DFT results

According to r2SCAN+U, MgNiSiO4 (Pnma) (at 600 K) has a median mean free path of heat-carrying phonons of 14 nm, a median group velocity of heat-carrying phonons of 4.3 km s⁻¹ and a median τ_ph (heat carriers) of 3.3 ps.
According to DFT-r2SCAN, PbMgF6 (R-3) (T = 300 K) has a median mean free path of heat-carrying phonons of 22 nm, a median group velocity of heat-carrying phonons of 2.5 km s⁻¹ and a median τ_ph (heat carriers) of 8.6 ps.
At the r2SCAN+U level, Ag2FeScO4 (P-3m1) (at 600 K) shows a median mean free path of heat-carrying phonons of 17 nm, a median group velocity of heat-carrying phonons of 3.8 km s⁻¹ and a median τ_ph (heat carriers) of 4.7 ps.
According to r2SCAN+U, MgMn2O4 (I41/a) (T = 300 K) has a median mean free path of heat-carrying phonons of 75 nm, a median group velocity of heat-carrying phonons of 4.0 km s⁻¹ and a median τ_ph (heat carriers) of 15 ps.
According to r2SCAN+rVV10, Ca5Sb2Te2 (Cmce) (T = 300 K) has a median mean free path of heat-carrying phonons of 16 nm, a median group velocity of heat-carrying phonons of 2.2 km s⁻¹ and a median τ_ph (heat carriers) of 7.2 ps.
At the r2SCAN+U level, NiTeO4 (P21/c) (T = 600 K) shows a median mean free path of heat-carrying phonons of 24 nm, a median group velocity of heat-carrying phonons of 3.7 km s⁻¹ and a median τ_ph (heat carriers) of 6.2 ps.
At the r2SCAN+rVV10 level, Ge2SbSe3 (P21/m) (T = 300 K) shows a median mean free path of heat-carrying phonons of 16 nm, a median group velocity of heat-carrying phonons of 1.7 km s⁻¹ and a median τ_ph (heat carriers) of 7.6 ps.
At the DFT-r2SCAN level, AgCuSc2O4 (P-6m2) (T = 600 K) shows a median mean free path of heat-carrying phonons of 18 nm, a median group velocity of heat-carrying phonons of 3.9 km s⁻¹ and a median τ_ph (heat carriers) of 4.3 ps.
According to r2SCAN+U, perovskite LuCrO3 (T = 300 K) has a median mean free path of heat-carrying phonons of 81 nm, a median group velocity of heat-carrying phonons of 3.0 km s⁻¹ and a median τ_ph (heat carriers) of 24 ps.
According to DFT-r2SCAN, delafossite AgAlO2 (R-3m) (T = 300 K) has a median mean free path of heat-carrying phonons of 48 nm, a median group velocity of heat-carrying phonons of 5.2 km s⁻¹ and a median τ_ph (heat carriers) of 10 ps.
According to DFT-r2SCAN, Y5Ge3 (P63/mcm) (T = 600 K) has a median mean free path of heat-carrying phonons of 10 nm, a median group velocity of heat-carrying phonons of 2.7 km s⁻¹ and a median τ_ph (heat carriers) of 3.8 ps.
At the DFT-r2SCAN level, Mg2ScTaO6 (R3) (T = 600 K) shows a median mean free path of heat-carrying phonons of 29 nm, a median group velocity of heat-carrying phonons of 3.8 km s⁻¹ and a median τ_ph (heat carriers) of 5.6 ps.
At the r2SCAN+U level, AlMoO3 (P21/m) (T = 600 K) shows a median mean free path of heat-carrying phonons of 43 nm, a median group velocity of heat-carrying phonons of 3.6 km s⁻¹ and a median τ_ph (heat carriers) of 11 ps.
At the DFT-r2SCAN level, HP-KB3O5 (T = 300 K) shows a median mean free path of heat-carrying phonons of 3.6 nm, a median group velocity of heat-carrying phonons of 2.5 km s⁻¹ and a median τ_ph (heat carriers) of 1.5 ps.
At the r2SCAN+rVV10 level, Cr4GeTe8 (F-43m) (T = 300 K) shows a median mean free path of heat-carrying phonons of 73 nm, a median group velocity of heat-carrying phonons of 1.6 km s⁻¹ and a median τ_ph (heat carriers) of 44 ps.
According to DFT-r2SCAN, Ag2FeGeS4 (I-4) (at 300 K) has a median mean free path of heat-carrying phonons of 14 nm, a median group velocity of heat-carrying phonons of 1.6 km s⁻¹ and a median τ_ph (heat carriers) of 8.8 ps.
According to DFT-r2SCAN, CuPtRhS4 (Imma) (T = 300 K) has a median mean free path of heat-carrying phonons of 130 nm, a median group velocity of heat-carrying phonons of 2.7 km s⁻¹ and a median τ_ph (heat carriers) of 46 ps.
According to DFT-r2SCAN, A-type Eu2O3 (T = 300 K) has a median mean free path of heat-carrying phonons of 22 nm, a median group velocity of heat-carrying phonons of 2.9 km s⁻¹ and a median τ_ph (heat carriers) of 7.5 ps.
According to DFT-r2SCAN, D019 WIr3 (T = 600 K) has a median mean free path of heat-carrying phonons of 16 nm, a median group velocity of heat-carrying phonons of 1.7 km s⁻¹ and a median τ_ph (heat carriers) of 9.8 ps.
According to r2SCAN+rVV10, TlYSe2 (R-3m) (T = 300 K) has a median mean free path of heat-carrying phonons of 9.5 nm, a median group velocity of heat-carrying phonons of 1.9 km s⁻¹ and a median τ_ph (heat carriers) of 6.3 ps.
At the DFT-r2SCAN level, HfZr2Ni4Bi2Sb2 (I-42m) (T = 300 K) shows a median mean free path of heat-carrying phonons of 82 nm, a median group velocity of heat-carrying phonons of 2.4 km s⁻¹ and a median τ_ph (heat carriers) of 26 ps.
At the r2SCAN+rVV10 level, AgGaSnSe4 (I-4) (T = 300 K) shows a median mean free path of heat-carrying phonons of 62 nm, a median group velocity of heat-carrying phonons of 1.5 km s⁻¹ and a median τ_ph (heat carriers) of 34 ps.
According to r2SCAN+U, CoPdF6 (R-3) (at 300 K) has a median mean free path of heat-carrying phonons of 32 nm, a median group velocity of heat-carrying phonons of 3.2 km s⁻¹ and a median τ_ph (heat carriers) of 9.9 ps.
At the r2SCAN+rVV10 level, Bi2TeS2 (R3m) (T = 300 K) shows a median mean free path of heat-carrying phonons of 41 nm, a median group velocity of heat-carrying phonons of 1.4 km s⁻¹ and a median τ_ph (heat carriers) of 23 ps.
At the DFT-r2SCAN level, Ca5P8 (C2/m) (T = 300 K) shows a median mean free path of heat-carrying phonons of 29 nm, a median group velocity of heat-carrying phonons of 3.3 km s⁻¹ and a median τ_ph (heat carriers) of 7.7 ps.
At the DFT-r2SCAN level, delta-SrSiO3 (T = 600 K) shows a median mean free path of heat-carrying phonons of 14 nm, a median group velocity of heat-carrying phonons of 2.7 km s⁻¹ and a median τ_ph (heat carriers) of 4.7 ps.
At the r2SCAN+rVV10 level, Ag3InGa2Se6 (I-4) (T = 300 K) shows a median mean free path of heat-carrying phonons of 2.9 nm, a median group velocity of heat-carrying phonons of 1.2 km s⁻¹ and a median τ_ph (heat carriers) of 2.8 ps.
At the DFT-r2SCAN level, Na3RuO4 (C2/m) (T = 300 K) shows a median mean free path of heat-carrying phonons of 17 nm, a median group velocity of heat-carrying phonons of 3.2 km s⁻¹ and a median τ_ph (heat carriers) of 5.4 ps.
At the DFT-r2SCAN level, In3AlO6 (R-3) (at 600 K) shows a median mean free path of heat-carrying phonons of 54 nm, a median group velocity of heat-carrying phonons of 3.3 km s⁻¹ and a median τ_ph (heat carriers) of 13 ps.
At the r2SCAN+rVV10 level, Ba4SnSb4 (P42/nmc) (T = 600 K) shows a median mean free path of heat-carrying phonons of 13 nm, a median group velocity of heat-carrying phonons of 1.5 km s⁻¹ and a median τ_ph (heat carriers) of 7.1 ps.
At the DFT-r2SCAN level, BaCa2(CO3)2F2 (Cmcm) (at 300 K) shows a median mean free path of heat-carrying phonons of 12 nm, a median group velocity of heat-carrying phonons of 2.7 km s⁻¹ and a median τ_ph (heat carriers) of 4.5 ps.
At the r2SCAN+U level, NiTa2Te2O10 (P-1) (T = 300 K) shows a median mean free path of heat-carrying phonons of 29 nm, a median group velocity of heat-carrying phonons of 2.6 km s⁻¹ and a median τ_ph (heat carriers) of 11 ps.